Simulation summary

Within r2SCAN meta-GGA, monoclinic Be$_{2}$Ge$_{2}$SbP$_{3}$ (space group No. 5) is found to have a modulus of rigidity of 61 GPa and a tensile modulus of 147 GPa.

Within r2SCAN meta-GGA, triclinic K$_{2}$(NO$_{2}$)(NO$_{3}$) (space group No. 1) is found to have a modulus of rigidity of 7 GPa and a tensile modulus of 17 GPa.

Within r2SCAN meta-GGA, monoclinic Cu$_{2}$GeSe$_{2}$S (space group No. 9) is found to have a modulus of rigidity of 32 GPa and a tensile modulus of 83 GPa.

L11 NiCu was studied in r2SCAN meta-GGA, where its modulus of rigidity equals 81 GPa and its tensile modulus equals 213 GPa. Experiment gives Cu0.5Ni0.5 (alloy, Fm-3m) a Young's modulus of 200 GPa (film, homogeneous annealed foil, (111) texture, in-plane, microtensile test).

monoclinic Y$_{2}$NICl$_{2}$ (space group No. 12) was studied in r2SCAN+rVV10, where its modulus of rigidity equals 15 GPa and its tensile modulus equals 37 GPa.

orthorhombic FeNiSi (space group No. 62) was studied in r2SCAN+rVV10, where its modulus of rigidity equals 87 GPa and its tensile modulus equals 224 GPa.

tetragonal Cs$_{3}$MgF$_{5}$ (space group No. 140) was studied in r2SCAN meta-GGA, where its modulus of rigidity equals 12 GPa and its tensile modulus equals 32 GPa.

β-Nb$_{2}$N was studied in r2SCAN meta-GGA, where its modulus of rigidity equals 135 GPa and its tensile modulus equals 348 GPa.

Within r2SCAN meta-GGA, monoclinic Sc$_{16}$Co$_{24}$Ir$_{7}$Ag (space group No. 12) is found to have a modulus of rigidity of 57 GPa and a tensile modulus of 153 GPa.

Within r2SCAN meta-GGA, orthorhombic LiCaAsO$_{4}$ (space group No. 63) is found to have a modulus of rigidity of 39 GPa and a tensile modulus of 101 GPa.

Within r2SCAN meta-GGA, rhombohedral Ti$_{3}$ON (space group No. 161) is found to have a modulus of rigidity of 127 GPa and a tensile modulus of 322 GPa.

Within r2SCAN meta-GGA, orthorhombic Ba$_{2}$Cu$_{4}$ThO$_{8}$ (space group No. 65) is found to have a modulus of rigidity of 51 GPa and a tensile modulus of 134 GPa.

tetragonal Ba$_{3}$PtO$_{4}$ (space group No. 139) was studied in r2SCAN+rVV10, where its modulus of rigidity equals 36 GPa and its tensile modulus equals 97 GPa.

Within r2SCAN+D4, rhombohedral YSbSe$_{3}$ (space group No. 160) is found to have a modulus of rigidity of 20 GPa and a tensile modulus of 50 GPa.

Within r2SCAN meta-GGA, ScZr4S8 (space group R-3m) is found to have a modulus of rigidity of 45 GPa and a tensile modulus of 110 GPa.

orthorhombic Cu$_{3}$AuGa (space group No. 62) was studied in r2SCAN meta-GGA, where its modulus of rigidity equals 37 GPa and its tensile modulus equals 102 GPa.

rhombohedral Y$_{2}$Rh$_{3}$Ga (space group No. 166) was studied in r2SCAN meta-GGA, where its modulus of rigidity equals 52 GPa and its tensile modulus equals 139 GPa.

tetragonal Sc$_{4}$FeAl$_{3}$ (space group No. 123) was studied in r2SCAN meta-GGA, where its modulus of rigidity equals 37 GPa and its tensile modulus equals 97 GPa.

Within r2SCAN meta-GGA, tetragonal BaMg$_{4}$Si$_{3}$ (space group No. 123) is found to have a modulus of rigidity of 48 GPa and a tensile modulus of 112 GPa.

Ba3LaIn4 (space group P4/mmm) was studied in GGA-PBEsol, where its modulus of rigidity equals 17 GPa and its tensile modulus equals 43 GPa.

triclinic Ge$_{2}$Te$_{3}$ (space group No. 2) was studied in r2SCAN+rVV10, where its modulus of rigidity equals 7 GPa and its tensile modulus equals 17 GPa.

Within r2SCAN+rVV10, Gd2Os (space group I4/mmm) is found to have a modulus of rigidity of 28 GPa and a tensile modulus of 72 GPa.

Within r2SCAN meta-GGA, tetragonal Y$_{2}$Sc$_{2}$O (space group No. 123) is found to have a modulus of rigidity of 46 GPa and a tensile modulus of 113 GPa.

monoclinic BiSb$_{24}$As$_{7}$S$_{48}$ (space group No. 8) was studied in r2SCAN+D4, where its modulus of rigidity equals 15 GPa and its tensile modulus equals 37 GPa.

Mn3O2F4 (space group P42/mnm) was studied in r2SCAN+U, where its modulus of rigidity equals 40 GPa and its tensile modulus equals 106 GPa.

Sr3Nb4O12 (space group Im-3) was studied in r2SCAN meta-GGA, where its modulus of rigidity equals 105 GPa and its tensile modulus equals 265 GPa.

Within r2SCAN+rVV10, Na2CaSi4 (space group R-3m) is found to have a modulus of rigidity of 19 GPa and a tensile modulus of 47 GPa.

trigonal DyTh$_{2}$ (space group No. 164) was studied in r2SCAN+D4, where its modulus of rigidity equals 34 GPa and its tensile modulus equals 84 GPa.

orthorhombic In$_{4}$AsP$_{3}$ (space group No. 38) was studied in r2SCAN meta-GGA, where its modulus of rigidity equals 33 GPa and its tensile modulus equals 84 GPa.

cubic Ba$_{3}$Bi$_{4}$O$_{12}$ (space group No. 229) was studied in r2SCAN+rVV10, where its modulus of rigidity equals 76 GPa and its tensile modulus equals 190 GPa.

B2 ScIr was studied in GGA-PBEsol, where its modulus of rigidity equals 74 GPa and its tensile modulus equals 197 GPa.

Within r2SCAN meta-GGA, cubic Fe$_{4}$Co$_{8}$Ga$_{3}$Si (space group No. 221) is found to have a modulus of rigidity of 112 GPa and a tensile modulus of 287 GPa.